DFT results

With r2SCAN meta-GGA, we obtain for oxygen in an interstitial position (Oᵢ) in BaGe₃ in P6₃/mmc, No. 194 a single-atom oxygen binding energy in the host of 2.28 eV, a partial atomic volume of a single added O atom of 7.0 Å³ and a change in total cell magnetisation on addition of one oxygen atom of 0.00 μ_B.